DFT results

Cs2 F5 Sb1 (Cmcm, orthorhombic) by DFT (r2SCAN) → volume per atom 21.3 Å³ per atom
Eu1 Ir2 Sb2 (P4/nmm, tetragonal) by DFT (r2SCAN) → volume per atom 21.6 Å³ per atom